Calculated properties

Task: estimate the revPBE+U+D4 result for Mg₂O₃Zn (space group P-3m1, #164) (+2% biaxial strain in the (0001) plane).
Answer: static dielectric constant 9.0

Q: What does DFT (PBE) give for Al₂GaN₄Y (space group P3m1, #156)?
A: The static dielectric constant is 11.5.

Task: estimate the PBE+D3(BJ) result for MoSeS (space group P-3m1) (+2.4% biaxial strain in the (0001) plane).
Answer: static dielectric constant 14.3

Q: What does DFT (PBEsol) give for ordered Sn₀.₅GeSi₁.₅N₄ (space group Pm, #6) (at 10 GPa)?
A: The static dielectric constant is 11.9.

Q: What does DFT (PBEsol) give for Be₃Se₄Zn (space group R3m, #160)?
A: The static dielectric constant is 8.4.

Q: What does PBE+D3(BJ) give for P₂Pd₃S₈ (space group P-3m1, #164) (-1.5% biaxial strain in the (0001) plane, other dimensions held)?
A: The static dielectric constant is 8.5.

Q: What does PBEsol+D3(BJ)-ATM give for cubic O₂Th?
A: The static dielectric constant is 19.3.
Experimentally, it has a static permittivity of 18.9 (298 K).

Task: estimate the DFT (PBEsol) result for NNaO₂ (space group Imm2, #44).
Answer: static dielectric constant 5.0
In the lab, it shows a static permittivity of 8.

Q: What does PBE+D3(BJ) give for w-BN (space group P6₃mc, #186) (+1.5% biaxial strain in the (0001) plane, other dimensions held)?
A: The static dielectric constant is 6.9.
In the lab, unstrained BN (phase not stated) shows a static permittivity of 7.1 (298 K, from infrared measurement).

Q: What does DFT (PBEsol) give for BiBrO (space group Pnma, #62)?
A: The static dielectric constant is 24.7.

Q: What does DFT (PBEsol) give for beta-BeO (-1% biaxial strain in the (001) plane)?
A: The static dielectric constant is 6.8.
Measurements on unstrained BeO (P63mc) find a static permittivity of 6.9.

Task: estimate the DFT (PBEsol) result for ClCsO₃ (space group Pnma, #62).
Answer: static dielectric constant 5.0

Task: estimate the DFT (PBE) result for parascandolaite (F₃KMg).
Answer: static dielectric constant 6.9
In experiments on it, the static permittivity is 5.98.

Task: estimate the DFT (PBE) result for ordered MgS₀.₅Se₀.₅ (space group P-4m2, #115) (+3.6% biaxial strain in the (001) plane).
Answer: static dielectric constant 7.3

Task: estimate the DFT (PBE) result for zinc blende AlAs (space group F-43m, #216) (-2.4% uniaxial strain along [001]).
Answer: static dielectric constant 11.5
When unstrained AlAs (zincblende, F-43m) is measured, the static permittivity is 10.1 (298 K).

Task: estimate the DFT (PBE) result for BrK (space group Fm-3m, #225) (on the lattice of KCl).
Answer: static dielectric constant 4.5
When unstrained BrK (B1, Fm-3m) is measured, the static permittivity is 4.9 (at 100 Hz to 10 GHz).

Q: What does DFT (LDA) give for Al2AsSb (space group P-4m2) (remark: doubtful)?
A: The static dielectric constant is 13.1.

Task: estimate the DFT (LDA) result for AlInN₃Sc (space group P3m1, #156).
Answer: static dielectric constant 32.4

Task: estimate the DFT (LDA) result for AlBN₂ (space group P3m1, #156).
Answer: static dielectric constant 10.0

Q: What does DFT (PBE) give for ordered Ga₀.₅Al₀.₅N (space group P4/mmm, #123)?
A: The static dielectric constant is 35.3.

Q: What does DFT (PBEsol) give for LuNbO₄ (space group P2/c, #13) (on the lattice of InNbO4)?
A: The static dielectric constant is 26.9.
When unstrained LuNbO4 (C2/c) is measured, the static permittivity is 17.4 (ceramic, microwave frequency (GHz)).

Q: What does DFT (LDA) give for ordered MgSi₀.₅Ge₀.₅O₃ (space group R3, #146) (+1.5% biaxial strain in the (0001) plane)?
A: The static dielectric constant is 10.2.

Q: What does DFT (PBEsol) give for N₈PbSi₅ (space group R-3m, #166) (remark: doubtful)?
A: The static dielectric constant is 16.3.

Task: estimate the DFT (PBEsol) result for As₂HgNa₄ (space group R-3m, #166) (remark: doubtful).
Answer: static dielectric constant 10.8